Simulation summary

| crystal | symmetry | case | method | remark | result |
|---|---|---|---|---|---|
| F* on AlN(10-10) (1 OH per top-layer Al, 1 H per top-layer N) | - | coverage 1.08 per nm² | r²SCAN+rVV10 | not checked against measurements; the surface is metastable, as it has a lower form; a bond of the surface opens | adsorption energy (negative if bound) -2.20 eV; adsorption energy using one-half the total energy of free F2 as the zero -1.33 eV |
| ordered Ge0.25Si0.75 | P-4m2, No. 115 | germanium-site tungsten, an ordered alloy, with the pure elements as reservoirs | r²SCAN with HSE06 band edges | not checked against measurements | defect formation energy E^f for a mid-gap Fermi level 3.50 eV; thermodynamically stable charge state at EF = E_VBM + Eg/2 0.00 e |
| gallium-doped Hf0.75Zr0.25O2 in the polar Pca2_1 phase, Ga on 6.25% of cation sites with compensating V_O on 1.56% of O sites | - | stress-free, one quasi-random Hf23Zr7Ga2O63 cell | r²SCAN+rVV10 | not checked against measurements | lattice parameter a 5.236 Å; lattice constant b 5.015 Å; c-axis length 5.050 Å |
| amorphous Al2O3 with 7.2 OH per nm² | - | reaction [C6H6N]* + Mo(MeCp)(CO)2(NO) → [C6H6N]Mo(MeCp)(CO)(NO)* + CO (Mo(MeCp)(CO)2(NO) = dicarbonyl(methylcyclopentadienyl)(nitrosyl)molybdenum) at a full inhibitor layer of aniline (bound by aniline + OH* → C6H6N* + H2O; 4.5 per nm²), less one molecule per cell,, 1.11 nm² cell, gas at 10 Pa | transition-state theory on optB88-vdW//r²SCAN+rVV10 | not checked against measurements; an unconfirmed saddle; one patch of a glass that a learned potential made; the slab has a lower form; with estimated vibrations | activation energy of the reaction from the adsorbed state, from the local Arrhenius slope at 250 °C 2.18 eV; log10 of the rate constant from the adsorbed state in s⁻¹ at 250 °C -9.7; lg(k_rev/s⁻¹), T = 250 °C 1.6; log10 of the reaction probability per surface collision at 250 °C -20.7 |
| initially uncovered monoclinic-phase ZrO2 (-111) facet following adsorption of 1.5 HBr per square nanometre | - | 1.33 nm² cell | RPBE//r²SCAN+rVV10 | - | modification-induced vacuum level shift, measured against the potential deep inside the slab 0.34 eV |
| c-Ge (Fd-3m) at a substitutional Tl doping level of 6.8×10²⁰ cm⁻³ (atomic fraction 1.56%) | - | periodic array of neutral dopants, at the undoped r2SCAN lattice, no spin-orbit coupling, conduction band edge taken at L | HSE06 on r²SCAN geometries | not checked against measurements | change in energy on doping of the lowest level arising from the conduction band edge splitting 0.026 eV; spectral weight of the lowest sublevel of the split CBM 73 %; conduction band edge shift ΔEc on doping (second-lowest split level) 0.190 eV; Bloch spectral weight of the next-to-lowest level of the split CB edge 16 % |
| adsorbed H2O on amorphous InGaZnO4 at an OH coverage of 6.9 groups per nm² | - | coverage 0.86 per nm², intact | r²SCAN+rVV10 | one small patch, and a learned potential made the glass; the surface is metastable, as it has a lower form | deformation energy of the substrate 0.32 eV; ΔE_def of the adsorbate 0.05 eV; interaction term of the adsorption energy, with adsorbate and surface in their deformed geometries -1.46 eV; nonlocal dispersion contribution to the adsorption energy -0.17 eV; ΔZPE of adsorption 0.11 eV; highest harmonic vibrational frequency of the adsorbate 3735 cm⁻¹ |
| zincblende CdS | - | interstitial nitrogen, in the growth that favours it most, with chemical potentials relative to the elements of -1.03 eV for N | r²SCAN with HSE06 band edges | a lower state may be missing; an unsure finite-size correction; not checked against measurements | defect formation energy ΔHD,q (q = +3, EF = EV) 3.53 eV |